Calculated properties

When Lu-doped wurtzite Al$_{0.75}$Sc$_{0.25}$N with Lu on 8.33% of cation sites (stress-free, one quasi-random Al32Sc12Lu4N48 cell, uniform polarization reversal through the layered hexagonal structure) is calculated with PBEsol (remark: not checked against measurements), the switching barrier is 77.5 meV per formula unit, the energy of the reversed state relative to the start, with the dopants left in place is 11.0 meV per formula unit and the spontaneous polarization (half the charge switched along c) is 108.0 μC/cm².
We ran LDA on polar orthorhombic (Pca21) ZrO2 with Sr on 3.12% of the cation sites and compensating vacancies on 1.56% of the O sites ((111) film at -1% biaxial strain, one quasi-random Zr31SrO63 cell, uniform polarization reversal with oxygen crossing the cation planes, through Pbcm) (remark: not checked against measurements) and found that its switching barrier is 125.6 meV per formula unit, its energy of the reversed state relative to the start, with the dopants left in place is -0.7 meV per formula unit and its spontaneous polarization (half the charge switched along c) is 63.5 μC/cm².
We ran RPA@r2SCAN on r2SCAN+rVV10 geometries on ZrO$_2$ in the polar orthorhombic Pca2_1 phase ((001) film at -3% biaxial strain, uniform polarization reversal with the polar and spacer layers swapping roles) (remark: not checked against measurements) and found that its switching barrier is 48.0 meV per formula unit.
We ran PBEsol on polar orthorhombic (Pca21) Hf0.5Zr0.5O2 with Al on 6.25% of the cation sites and compensating vacancies on 1.56% of the O sites ((001) film at 0% biaxial strain, one quasi-random Hf15Zr15Al2O63 cell, lowest unconstrained path found for polarization reversal in 32 formula units) (remark: not checked against measurements; the saddle is unconfirmed) and found that its switching barrier is 22.2 meV per formula unit.
We ran r²SCAN on polar orthorhombic (Pca21) Hf0.5Zr0.5O2 with Ti on 12.5% of the cation sites (stress-free, one quasi-random Hf14Zr14Ti4O64 cell, uniform polarization reversal through the tetragonal structure) (remark: not checked against measurements; the band's highest image may be no saddle; the tetragonal structure is distorted) and found that its switching barrier is 46.7 meV per formula unit.
When wz-AlN:Ca,Zr with 16.7% Ca and 16.7% Zr as percentages of all cation sites (stress-free, one quasi-random Al32Ca8Zr8N48 cell, uniform polarization reversal through the layered hexagonal structure) is calculated with LDA (remark: not checked against measurements), the switching barrier is 118.3 meV per formula unit, the energy of the reversed state relative to the start, with the dopants left in place is -17.6 meV per formula unit and the spontaneous polarization (half the charge switched along c) is 110.6 μC/cm².
We ran HSE06 on r2SCAN+rVV10 geometries on ZrO$_2$ (polar orthorhombic, Pca2_1) co-doped with Al on 3.12% and Gd on 3.12% of cation sites, with charge-compensating vacancies on 1.56% of the O sublattice (stress-free, one quasi-random Zr30AlGdO63 cell, uniform polarization reversal with the polar and spacer layers swapping roles) (remark: not checked against measurements) and found that its switching barrier is 23.3 meV per formula unit.
We ran r²SCAN on yttrium-doped ZrO$_2$ in the polar Pca2_1 phase, Y on 6.25% of cation sites with compensating V_O on 1.56% of O sites ((001) film at -3% biaxial strain, one quasi-random Zr30Y2O63 cell, uniform polarization reversal with the polar and spacer layers swapping roles) (remark: not checked against measurements) and found that its switching barrier is 39.3 meV per formula unit, its energy of the reversed state relative to the start, with the dopants left in place is 24.5 meV per formula unit and its spontaneous polarization (half the charge switched along c) is 55.0 μC/cm².
When Hf$_{0.5}$Zr$_{0.5}$O$_2$:Si (polar orthorhombic, Pca2_1) with Si on 3.12% of cation sites and 1.56% of O sites vacant, the vacancies uncompensated (stress-free, one quasi-random Zr16Hf15SiO63 cell, uniform polarization reversal through the tetragonal structure) is calculated with PBEsol (remark: not checked against measurements), the switching barrier is 39.9 meV per formula unit, the energy of the reversed state relative to the start, with the dopants left in place is 14.0 meV per formula unit and the spontaneous polarization (half the charge switched along c) is 50.2 μC/cm².
We ran r2SCAN+rVV10 on Ga-doped wurtzite AlN with Ga on 50% of cation sites (stress-free, one quasi-random Al24Ga24N48 cell, lowest unconstrained path found for polarization reversal in 48 formula units) (remark: not checked against measurements) and found that its switching barrier is 106.9 meV per formula unit.
When Te-substituted Pca2₁ ZrO$_2$, 6.25% of cation sites (stress-free, one quasi-random Zr30Te2O64 cell, uniform polarization reversal with the polar and spacer layers swapping roles) is calculated with r2SCAN+rVV10 (remark: not checked against measurements; the saddle didn't fully converge; the band's highest image may be no saddle; another path to the same state is lower), the switching barrier is 118.4 meV per formula unit.
When barium-doped ZrO$_2$ in the polar Pca2_1 phase, Ba on 3.12% of cation sites with compensating V_O on 1.56% of O sites ((001) film at -2% biaxial strain, one quasi-random Zr31BaO63 cell, uniform polarization reversal with the polar and spacer layers swapping roles) is calculated with PBEsol (remark: not checked against measurements), the switching barrier is 59.9 meV per formula unit, the energy of the reversed state relative to the start, with the dopants left in place is 35.2 meV per formula unit and the spontaneous polarization (half the charge switched along c) is 55.6 μC/cm².
We ran LDA on La-doped wurtzite AlN with La on 8.33% of cation sites, confined to alternate (0001) planes (stress-free, Al44La4N48 cell, lowest unconstrained path found for polarization reversal in 48 formula units) (remark: not checked against measurements) and found that its switching barrier is 79.1 meV per formula unit.
When Ce-substituted Pca2₁ HfO$_2$, 6.25% of cation sites ((001) film at -3% biaxial strain, one quasi-random Hf30Ce2O64 cell, lowest unconstrained path found for polarization reversal in 32 formula units) is calculated with HSE06 on r2SCAN+rVV10 geometries (remark: not checked against measurements; the path passes a structure below both polar states), the switching barrier is 39.6 meV per formula unit.
When La-doped wurtzite Al$_{0.67}$Sc$_{0.33}$N with La on 2.08% of cation sites (stress-free, one quasi-random Al31Sc16LaN48 cell, uniform polarization reversal through the layered hexagonal structure) is calculated with HSE06 on r2SCAN+rVV10 geometries (remark: not checked against measurements), the switching barrier is 105.2 meV per formula unit.
When hexagonal wurtzite AlN with a cation-site Ti fraction of 4.17% and an anion-site C fraction of 4.17% (stress-free, one quasi-random Al46Ti2C2N46 cell, uniform polarization reversal through the layered hexagonal structure) is calculated with HSE06 on r2SCAN+rVV10 geometries (remark: not checked against measurements), the switching barrier is 201.1 meV per formula unit.
When polar orthorhombic (Pca21) Hf0.5Zr0.5O2 with Ce on 3.12% of the cation sites (stress-free, one quasi-random Zr16Hf15CeO64 cell, uniform polarization reversal with oxygen crossing the cation planes, through Pbcm) is calculated with PBEsol (remark: not checked against measurements), the switching barrier is 150.6 meV per formula unit, the energy of the reversed state relative to the start, with the dopants left in place is 0.0 meV per formula unit and the spontaneous polarization (half the charge switched along c) is 67.7 μC/cm².
We ran r2SCAN+rVV10 on wz-Al$_{0.67}$Sc$_{0.33}$N:Mg,Ti with 8.33% Mg and 8.33% Ti as percentages of all cation sites (stress-free, one quasi-random Al24Sc16Ti4Mg4N48 cell, uniform polarization reversal through the layered hexagonal structure) (remark: not checked against measurements) and found that its switching barrier is 29.0 meV per formula unit, its energy of the reversed state relative to the start, with the dopants left in place is 11.2 meV per formula unit and its spontaneous polarization (half the charge switched along c) is 96.9 μC/cm².
We ran r²SCAN on Pca21-phase ZrO$_2$ with Ce on 12.5% of cation sites, the Ce dopants taking adjacent cation planes normal to the polar phase's c axis in succession (stress-free, Zr28Ce4O64 cell, uniform polarization reversal through the tetragonal structure) (remark: not checked against measurements) and found that its switching barrier is 17.0 meV per formula unit, its energy of the reversed state relative to the start, with the dopants left in place is 0.0 meV per formula unit and its spontaneous polarization (half the charge switched along c) is 44.7 μC/cm².
We ran r2SCAN+rVV10 on Hf$_{0.5}$Zr$_{0.5}$O$_2$:Ge (polar orthorhombic, Pca2_1) with Ge on 6.25% of cation sites and 1.56% of O sites vacant, the vacancies uncompensated (stress-free, one quasi-random Hf15Zr15Ge2O63 cell, uniform polarization reversal with the polar and spacer layers swapping roles) (remark: not checked against measurements; another path to the same state is lower) and found that its switching barrier is 81.1 meV per formula unit.
When beryllium-doped ZrO$_2$ in the polar Pca2_1 phase, Be on 6.25% of cation sites with compensating V_O on 3.12% of O sites (stress-free, one quasi-random Zr30Be2O62 cell, uniform polarization reversal with oxygen crossing the cation planes, through Pbcm) is calculated with HSE06 on r2SCAN+rVV10 geometries (remark: not checked against measurements), the switching barrier is 160.5 meV per formula unit.
When Cr-doped wurtzite AlN with Cr on 8.33% of cation sites (stress-free, one quasi-random Al44Cr4N48 cell, uniform polarization reversal through the layered hexagonal structure) is calculated with HSE06 on r2SCAN+rVV10 geometries (remark: not checked against measurements; an electronic state is unsure), the switching barrier is 157.4 meV per formula unit.
We ran r²SCAN on antimony-doped ZrO$_2$ in the polar Pca2_1 phase, Sb on 18.8% of cation sites with compensating V_O on 4.69% of O sites (stress-free, one quasi-random Zr26Sb6O61 cell, uniform polarization reversal with oxygen crossing the cation planes, through Pbcm) (remark: not checked against measurements) and found that its switching barrier is 161.3 meV per formula unit, its energy of the reversed state relative to the start, with the dopants left in place is 57.2 meV per formula unit and its spontaneous polarization (half the charge switched along c) is 74.3 μC/cm².
When Ti-substituted Pca2₁ ZrO$_2$, 6.25% of cation sites ((111) film at -3% biaxial strain, one quasi-random Zr30Ti2O64 cell, uniform polarization reversal through the tetragonal structure) is calculated with r2SCAN+rVV10 (remark: not checked against measurements), the switching barrier is 23.7 meV per formula unit, the energy of the reversed state relative to the start, with the dopants left in place is -4.1 meV per formula unit, the spontaneous polarization (half the charge switched along c) is 59.4 μC/cm² and the spontaneous polarization (normal to the film) is 35.8 μC/cm².